Simulation summary

Calculations on the etch step (*O)SiF3 + HCl(g) + NH3(g) → *OH + NH3(g) + SiClF3(g) (HCl breaking the last Si-O back bond, with NH3 as the proton's relay; once the site has reacted with 1 HF) on hydroxylated α-quartz SiO<sub>2</sub>(0001) (9.7 geminal silanols/nm²) (cell area 1.44 nm²) with HSE06-D3(BJ)//r2SCAN+rVV10 with a CCSD(T) cluster correction (remark: r2SCAN+rVV10 missed its lab check on barriers; a barrierless path may exist; a higher saddle may lie on the way; the saddle covers only a later part of the step) yield a transition-state energy (relative to the separated reactants) of 0.52 eV.

With RPBE//r2SCAN+rVV10, we obtain for the etch step (*C)3CH + NF2(g) → (*C)3C• + NHF2(g) (NF2• taking H) on H-covered diamond(111) at 1 monolayer (H : top C = 1:1) (cell area 0.88 nm²) (remark: r2SCAN+rVV10 missed its lab check on barriers; semilocal DFT tends to lower or remove radicals' barriers) a transition-state energy (relative to the separated reactants) of 1.10 eV and a reverse barrier (from the adsorbed products) of 0.12 eV.